{"compound": "amorphous InGaZnO4 with 6.9 OH per nm²", "system": "band of the bend of OH bonded to two Zn (the lower in wavenumber of 2 such; 2 modes per cell) at the reacting site after the step O-MoO2Cl* + H2O → O-MoO2(OH)* + HCl (earlier: MoO2Cl2 binds at O-H and loses Cl as HCl), 1.2 nm² cell", "method": "PBEsol", "remark": "not checked against measurements; one small patch, and a learned potential made the glass; the product may have lower forms", "IIR per cell (E ⊥ surface) [km/mol]": 17}
{"compound": "pristine α-Al2O3(0001)", "system": "band of the Al-O stretch of O bonded to Al and Hf (one mode per cell) at the reacting site after the step HfCl3* → HfCl2* + Cl* (earlier: HfCl4 dissociates at its bond to Cl), 1.4 nm² cell", "method": "PBEsol", "remark": "not checked against measurements; other bonds also changed, which the equation doesn't show; the product may have lower forms; less sure, as it couples to atoms that were held", "IIR per cell (E ⊥ surface) [km/mol]": 59}
{"compound": "clean Mo(110) surface", "system": "band of the symmetric Mo-C stretch of CH3 bonded to three Mo (one mode per cell) at the reacting site after the step InMe3 → InMe2* + Me*, 1.1 nm² cell", "method": "PBEsol", "remark": "not checked against measurements; the product may have lower forms", "IIR per cell (E ⊥ surface) [km/mol]": 0.1}
{"compound": "α-quartz SiO2(0001) with a geminal silanol density of 9.7 nm⁻²", "system": "band of the symmetric Si-O stretch of OH bonded to Si (2 modes per cell) at the reacting site before the step O-H* + HfCl4 → O-HfCl3* + HCl, 1.4 nm² cell", "method": "r²SCAN+rVV10", "remark": "not checked against measurements; less sure, as it couples to atoms that were held", "IIR per cell (E ⊥ surface) [km/mol]": 130}